DFT results

According to DFT-r2SCAN, antiperovskite Mg3NSb (under 6 GPa pressure) has a softest optical mode frequency at q = 0 (negative if unstable) of 176.5 cm-1, a mean κ_lat (T = 300 K) of 12.10 W/(m·K) and a κl,avg (300 K, no isotope scattering) of 12.55 W/(m·K). According to rVV10, SnSeTe (P-3m1) (biaxial ε∥ = +3%, (0001) plane) has an a-axis length of 4.374 Å, a c-axis lattice parameter of 10.76 Å, a mass density of 6.060 g cm⁻³, an average nearest-neighbor distance of 3.020 Å, a shortest Se nearest-neighbour distance of 2.964 Å and a longest Se–neighbour distance in the first coordination sphere of 3.266 Å. At the rSCAN level, BaSrCa2Sb2O (I4mm) (-3.6% biaxial strain in the (001) plane, other dimensions held) shows an energy relative to the unstrained structure of 33.01 meV/atom and an average of the two in-plane principal stresses (tension taken as positive) of -5.333 GPa. At the mBEEF level, In3Al3Ru4Mn2 (I4/mmm) shows a total magnetic moment per atom of 0.63 μB/atom.